Computed values

compound; space group; theory; result; experiment
ZrS2; C2/m, monoclinic; r2SCAN shifted to the HSE06 gap; "long-wavelength limit of the optical refractive index n_∞ 2.97; clamped-ion dielectric permittivity ε(∞) 8.82; index of refraction at 589 nm 3.72; optical anisotropy Δn in the long-wavelength limit 0.269; optical anisotropy Δn (589 nm) 0.397; optical absorption edge at 1 μm⁻¹ (direct transitions only) 2.01 eV"; ZrS2 (P-3m1): refractive index = 3.14 (at 589 nm, middle principal value), electronic permittivity = 9.23 (in the basal plane, infrared reflectivity)
NaTl2YCl6; R-3; r2SCAN+rVV10 shifted to the HSE06 gap; "optical absorption edge at 1 μm⁻¹ (direct transitions only) 5.24 eV; calculated absorption edge offset above E_g 0.08 eV; optical absorption edge at 10 μm⁻¹ (direct transitions only) 5.49 eV; direct-transition absorption coefficient α(589 nm) 0.00 per μm; maximum theoretical PV efficiency for a 0.5-micrometer-thick absorber (direct absorption only) 0.0 %"; -
LiAc2WO6; P21/c; r2SCAN+U; total magnetic moment per atom 0.00 μB per atom; -
YMnRhSi2; I-4m2, tetragonal; r2SCAN meta-GGA; "principal component of the electric field gradient at the yttrium site -1.90 ×10²¹ V/m²; Y quadrupolar asymmetry parameter η_Q 0.36; principal component of the electric field gradient at the manganese site -0.70 ×10²¹ V/m²; Mn quadrupolar asymmetry parameter η_Q 0.40; Mn quadrupolar coupling magnitude 5.62 MHz; highest-frequency Mn NQR line 1.64 MHz"; -
Pd3Cu2Ga4; C2/m, monoclinic; r2SCAN meta-GGA; "σ_abs/V for a small spherical nanoparticle in water at λ = 400–700 nm 21 μm²/μm³; σ_abs/V for a small spherical nanoparticle in water at λ = 700–1350 nm 3.3 μm²/μm³"; -
WFe4Pt5; P4/mmm; r2SCAN meta-GGA; maximum local spin magnetic moment μ_spin within a sphere 3.29 μ_B; -
KBrO3; R3m, rhombohedral; r2SCAN meta-GGA; energy separation between the two highest valence bands 0.28 eV; -
Ti4CBi2; Pbam, orthorhombic; r2SCAN meta-GGA; "Bader volume averaged over Ti sites 12.1 Å^3; Bader volume averaged over C sites 16.0 Å^3; Bader volume averaged over Bi sites 32.7 Å^3"; -
LaPdSi; P21/c, monoclinic; r2SCAN meta-GGA; "Bader volume averaged over La sites 21.8 Å^3; Bader volume averaged over Pd sites 22.7 Å^3; Bader volume averaged over Si sites 20.5 Å^3"; -
LiBiCdF6; P-31c, trigonal; r2SCAN meta-GGA; energy separation between the two highest valence bands 0.43 eV; -
SrCaMn(PO4)2; P-1, triclinic; r2SCAN+U shifted to the HSE06 gap; "long-wavelength limit of the optical refractive index n_∞ 1.67; clamped-ion dielectric permittivity ε(∞) 2.79; index of refraction at 589 nm 1.69; optical anisotropy Δn in the long-wavelength limit 0.020; optical anisotropy Δn (589 nm) 0.021; Abbe number (ν_d) 67"; -
SrIrSn2; Cmcm, orthorhombic; r2SCAN meta-GGA; "plasma frequency 4.12 eV; root-mean-square Fermi velocity 6.07 ×10⁵ m/s; ρ_0λ product 18.7 ×10⁻¹⁶ Ω m²; ħω_p,min 3.27 eV; ω_p,max 4.64 eV; electrical resistivity times electron mean free path (ρ·λ) for transport along the best axis 15.6 ×10⁻¹⁶ Ω m²"; -
NaPbNpBr6; P-31c, trigonal; HSE06 hybrid DFT; calculated bandgap energy 3.60 eV; -
Mg2AgGa9; P4/mmm, tetragonal; r2SCAN meta-GGA; "average net Bader charge per Mg atom 1.58 e; average net Bader charge per Ag atom -0.17 e; average net Bader charge per Ga atom -0.33 e"; -
C10H16O10Zn; P-1, triclinic; r2SCAN+rVV10; "C11 58.8 GPa; C12 14.1 GPa; C13 37.8 GPa; C22 30.8 GPa; C23 14.7 GPa; C33 52.1 GPa"; -
Hf4CuGe4; C2/m; r2SCAN meta-GGA; "ε_2 at 0.5 eV excluding the intraband (Drude) term 22; ε_2 at 0.75 eV excluding the intraband (Drude) term 29; ε_2 at 1 eV excluding the intraband (Drude) term 33; ε_2 at 1.25 eV excluding the intraband (Drude) term 28; ε_2 at 1.5 eV excluding the intraband (Drude) term 25; ε_2 at 2 eV excluding the intraband (Drude) term 18"; -